{"compound": "Cd1 Se3 Te1 Zn3", "space_group": "P3m1, No. 156", "method": "r2SCAN", "density [g/cm³]": 5.440, "mean distance to the nearest neighbour [Å]": 2.506, "lattice constant a [Å]": 4.158, "lattice constant c [Å]": 13.72, "mean distance from the Cd site to its 4 nearest neighbours [Å]": 2.623}